{"compound": "amorphous In-Ga-Zn oxide (In:Ga:Zn = 3:2:1)", "system": "Zn atom (bonded to 4 O; 3.28 Å from the defect) at interstitial H (charge -1; as H on metal; nearest metals Zn at 1.8 Å, In at 1.8 Å, In at 2.7 Å, Zn at 3.3 Å and Zn at 3.3 Å)", "method": "r²SCAN", "remark": "not checked against measurements; a learned potential made the glass; usually not the lowest form at this charge; without the cell's charged background, about 0.2 eV higher per unit of positive charge; with the core hole its sign may differ", "initial-state Zn 1s core-level binding energy shift relative to the Zn average in the defect-free film [eV]": -0.03, "initial-state zinc 1s core-electron binding energy minus that of the same atom without the defect [eV]": -0.05}
{"compound": "hydroxylated monoclinic HfO2(-111), with 2.3 terminal OH and 2.3 bridging OH per nm²", "system": "band of the bend of OH bonded to two Hf (the higher in wavenumber of 2 such; one mode per cell) at the reacting site before the step O-H* + AlMe3 → O-AlMe2* + CH4, 1.3 nm² cell", "method": "PBEsol", "remark": "such values missed their lab check in r2SCAN+rVV10", "harmonic vibrational frequency [cm^-1]": 1147}
{"compound": "out-diffusion of nitrogen at the (100) face of molybdenum", "system": "N adlayer at 5.0 at./nm² (4 at./cell), only the most weakly held atom starting below the surface, from its energetically preferred site within a depth of 2.15 Å to its preferred surface site", "method": "RPBE on rescaled rev-vdW-DF2 geometries", "remark": "not checked against measurements", "overall ΔE‡ (no ZPE correction) [eV]": 0.08}
{"compound": "amorphous In-Ga oxide (In:Ga = 1:2)", "system": "O atom (bonded to 2 In and 1 Ga at 1.85 to 2.05 Å), defect-free, quenched sample 3", "method": "HSE06 on r2SCAN geometries", "remark": "such values missed their lab check; a learned potential made the glass", "¹⁷O quadrupole coupling constant (C_Q) [MHz]": 2.79}
{"compound": "reaction Ni(tmeda)Cl2* → Ni(CH3N(CH2)CH2CH2N(CH3)CH3)Cl2* + H* on Ni/Si-terminated NiSi(111) precovered with 2.6 H per nm²", "system": "1.54 nm² cell, tmeda: tetramethylethylenediamine", "method": "optB88-vdW//rev-vdW-DF2", "remark": "the same calculation in rev-vdW-DF2 missed its lab check on clean surfaces' barriers; only an estimate, as no saddle converged", "ETS − E(gas-phase reactant) [eV]": 0.45}
{"compound": "the gas-phase ligand exchange AlF3 + GeH4 → AlHF2 + GeH3F", "method": "r2SCAN-D4//ωB97X-D3(BJ)", "remark": "not checked against measurements", "reaction enthalpy ΔHr (298 K) [kJ mol⁻¹]": 114.9}
{"compound": "amorphous InGaZnO4 (bare surface)", "system": "recoil ejection of O from the surface, momentum imparted along the outward normal to O lying 0.38 Å below the uppermost atom and held to the surface by 2 O-Ga bonds, 1.16 nm² surface cell at 0 K", "method": "HSE06 on r2SCAN geometries", "remark": "not checked against measurements; a learned potential made the glass", "single-point removal energy of neutral O with no geometry optimization [eV]": 6.14}
{"compound": "amorphous Ga-Zn oxide (Ga:Zn = 1:5)", "system": "Zn atom (bonded to 4 O; 3.89 Å from the defect) at an O vacancy holding one H (charge +1; as H on metal; the missing O was bonded to 1 Ga and 3 Zn; nearest metals Zn at 1.7 Å, Zn at 2.1 Å, Zn at 2.2 Å, Ga at 3.0 Å and Zn at 3.4 Å)", "method": "LAK on r2SCAN geometries", "remark": "such values missed their lab check; a learned potential made the glass", "⁶⁷Zn quadrupole coupling C_Q (eQV_zz/h) [MHz]": 18.0}
{"compound": "AlN", "system": "Ag atom occupying an Al lattice site (Ag_Al), charge 0, spin 1, about C1 symmetry, nucleus: N with 3 Al at 1.88 Å and 1 Ag at 2.17 Å, 3.42 Å from the atom with the most spin", "method": "DD-PBE0 on HSE06 geometries", "¹⁴N Fermi contact hyperfine constant [MHz]": 10.5, "¹⁴N anisotropic hyperfine constant b (A∥ = a + 2b) [MHz]": 10.3, "¹⁴N quadrupole coupling constant e²qQ/h [MHz]": 3.77, "local spin population from Voronoi analysis [electrons]": 0.426}
{"compound": "Ge(110), with one H on each top Ge atom", "system": "etch step (*Ge)(*GeH)2Ge• + COF2(g) → (*Ge)(*GeH)2GeF + COF(g) (the dangling bond taking F from COF2), 1.36 nm² cell", "method": "RPBE//r2SCAN+rVV10", "remark": "not checked against measurements", "binding energy of the reactant to the surface (negative if bound) [eV]": 0.07, "relative energy of the separated products (separated reactants = 0) [eV]": 0.46, "energy of reaction from infinitely separated reactants to surface-bound products prior to desorption [eV]": 0.50, "desorption energy of the gas-phase product [eV]": -0.04}
{"compound": "non-crystalline Ga2O3", "system": "O atom (bonded to 3 Ga; 3.50 Å from the defect) at an O vacancy (charge +2; the missing O was bonded to 3 Ga; nearest metals Ga at 1.8 Å, Ga at 2.5 Å, Ga at 2.5 Å, Ga at 2.5 Å and Ga at 3.1 Å)", "method": "LAK on r2SCAN geometries", "remark": "such values missed their lab check; a learned potential made the glass; includes a lasting rearrangement of the glass", "¹⁷O quadrupole coupling constant (C_Q) [MHz]": 3.72}
{"compound": "Si0.5Ge0.5(100)-(2×1) with one H per dimer atom plus 6.5 additional O per nm²", "system": "recoil ejection of SiO from the surface, kick along the outward normal to the group SiO as a whole with ligands that it shared with its neighbours, which has 2 Si-Si, 1 Si-Ge and 1 O-Si bonds to the surface and whose Si lies 3.56 Å below the highest atom, 1.22 nm² cell at 0 K, one trajectory after a recoil of 11.18 eV", "method": "r2SCAN molecular dynamics", "rise in potential energy 88.03 fs into the simulation [eV]": 7.08, "rise in potential energy 106.03 fs into the simulation [eV]": 7.44, "rise in potential energy 125.53 fs into the simulation [eV]": 8.00, "rise in potential energy 148.03 fs into the simulation [eV]": 8.35, "rise in potential energy 172.03 fs into the simulation [eV]": 8.47}
{"compound": "wurtzite GaN", "space_group": "P63mc", "system": "Mn on Ga's site next to interstitial Li, in its lowest form at each charge", "method": "DD-r2SCAN", "remark": "the pair may not be bound; not checked against measurements", "charge-state transition level (2+/+) referenced to the VBM [eV]": 0.69, "linear pressure coefficient of ε(+2/+1) − E_VBM [meV/GPa]": 5, "rate of change with pressure of EC − ET for the (+2/+1) level [meV/GPa]": 33}
{"compound": "MgO", "system": "Ga–Ga complex (Ga_Mg–Ga_Mg), charge +1, spin 1/2, about C2v symmetry, nucleus: O with 5 Mg at 2.08 to 2.12 Å and 1 Ga at 2.16 Å, 2.16 Å from the atom with the most spin, mean of 2 alike", "method": "r2SCAN on HSE06 geometries", "remark": "this charge is never the stable one", "electric quadrupole interaction constant eQV_zz/h of O-17 [MHz]": -1.40, "local spin population from Voronoi analysis [electrons]": 0.073}
{"compound": "amorphous oxide with a metal composition of In:Ga:Zn = 1:3:6", "system": "O atom (bonded to 2 In, 1 Ga and 1 Zn; 3.85 Å from the defect) at interstitial H (charge -1; as H on metal; nearest metals Zn at 1.6 Å, Zn at 1.8 Å, Ga at 2.5 Å, Zn at 3.1 Å and In at 3.2 Å)", "method": "LAK on r2SCAN geometries", "remark": "such values missed their lab check; a learned potential made the glass; usually not the lowest form at this charge", "¹⁷O quadrupole coupling constant (C_Q) [MHz]": 2.36}
{"compound": "atomic H adsorbed on Ru(10-15) precovered with 1.8 dmbd per nm²", "system": "1.69 nm² cell, dmbd: 2,3-dimethylbutadiene", "method": "RPBE//rev-vdW-DF2", "remark": "the same calculation in rev-vdW-DF2 missed its lab check on clean surfaces; the clean surface's cell may differ in width", "adsorption energy penalty vs. the clean surface (positive = weaker binding) [eV]": 0.01}
{"compound": "gas-phase ligand exchange Nb((CH3)3CN)(N(CH3)2)3 + Si2H6 → NbH((CH3)3CN)(N(CH3)2)2 + CH3N(CH3)SiH2SiH3", "method": "PBE0-D3(BJ) on a saddle from the learned potential OrbMol-v2", "remark": "not checked against measurements; DFT didn't confirm this saddle", "singlet transition-state energy without ZPE relative to the free reactants [kJ mol⁻¹]": 4.0}
{"compound": "single Si adatom on diamond(111) with one H on each top C atom", "method": "transition-state theory on r2SCAN+rVV10", "remark": "this method missed its lab check on barriers; the prefactor is assumed, and may be tenfold off", "site-to-site jump frequency per path along the easiest direction at 25 °C [s⁻¹]": 1.5e+11}
{"compound": "rutile TiO2", "space_group": "P42/mnm", "system": "Ru on Ti's site, net spin 3 μB at charge +1 and 2 μB at charge 0, in a metastable form at charge +1", "method": "HISS", "remark": "depends on the cell's size; the host also self-traps holes; such values missed their lab check", "emission linewidth at 0 K for hole capture by the 0 charge state [eV]": 0.58}
{"compound": "ZrSe2-supported SnSSe layer (Se-Sn-S bottom to top) under the AbC AcB → AbC BaC sliding transition", "system": "stacking listed bottom to top, anions in uppercase, layers strained to a common in-plane lattice constant", "method": "HSE06-D3(BJ) on r2SCAN+rVV10 geometries", "remark": "not checked against measurements", "electrostatic potential step change (top − bottom, in vacuum) [mV]": -91.1, "switchable P_2D (half the absolute change in vertical dipole per area) [pC/m]": 0.403}
{"compound": "amorphous In-Zn oxide (In:Zn = 1:2)", "system": "Zn atom (bonded to 4 O; 2.89 Å from the defect) at an O vacancy (charge 0; the missing O was bonded to 2 In and 2 Zn; nearest metals Zn at 1.5 Å, Zn at 1.6 Å, In at 2.3 Å, In at 2.6 Å and Zn at 2.9 Å)", "method": "r²SCAN", "remark": "not checked against measurements; a learned potential made the glass; with the core hole its sign may differ", "initial-state Zn 1s core-level binding energy shift relative to the Zn average in the defect-free film [eV]": 0.66, "initial-state zinc 1s core-electron binding energy minus that of the same atom without the defect [eV]": 0.12}
{"compound": "GaAs", "system": "O–N complex (O_As–N_As), charge +1, Cs symmetry, local vibrational mode: the 3rd highest of 6, shared by the defect's N and O", "method": "PBEsol at r2SCAN's lattice", "harmonic wavenumber for a supercell of 64 lattice sites with single-k-point sampling [cm^-1]": 406}
{"compound": "indium zinc oxide (amorphous, 5 In per 1 Zn)", "system": "O atom (bonded to 1 In and 3 Zn at 1.97 to 2.29 Å), quenched structure 6, no defects", "method": "r²SCAN", "remark": "such values missed their lab check; a learned potential made the glass", "¹⁷O quadrupole coupling constant (C_Q) [MHz]": -1.03, "asymmetry parameter of the nuclear quadrupole interaction": 0.43}
{"compound": "Ag", "space_group": "Fm-3m", "system": "vacancy-assisted Fe migration, substituting for Ag, as a complex with a vacant Ag site", "method": "r²SCAN", "remark": "this method missed its lab check on differences between solutes", "activation energy of diffusion with equilibrium vacancies [eV]": 1.52, "activation energy of diffusion at a fixed vacancy concentration [eV]": 0.68}